In2SrP2 [P6_3/mmc, #194], uniaxially strained by +3% along [0001]
functional: PBE
electron effective mass: 0.08 m_0